Computed values

formula	system	method	remark	ground-state q$_{Bader}$(Si) [e]	final-state partial charge on Si from Bader analysis, including the charge of the core hole [e]	change in adsorbate Bader electron population from the ground state to the core-hole state (overestimates electron transfer)
clean β-Si$_{3}$N$_{4}$(0001) surface	Si atom (bonded to H and 3 N, and to N of the surface) of intact adsorbed SiH(NMe2)3, surface concentration Γ = 0.67 nm⁻²	r2SCAN on r2SCAN+rVV10 geometries	the surface is metastable, as it has a lower form; at best metastable, as a reacted form is lower	2.90	2.40	0.30